Calculated properties

Task: estimate the harmonic transition-state theory on rev-vdW-DF2 result for *Mo(CH3NCH2) → *Mo + *CH3NCH2 on Mo(110) (remark: this method missed its lab check on barriers).
Answer: log10 of the forward rate constant in s⁻¹ (200 °C) 7.8, log10 of the forward rate constant in s⁻¹ (300 °C) 8.7, log10 of the forward rate constant in s⁻¹ (400 °C) 9.4 and log10 of the backward rate constant in s⁻¹ (300 °C, per site at unit coverages) 7.0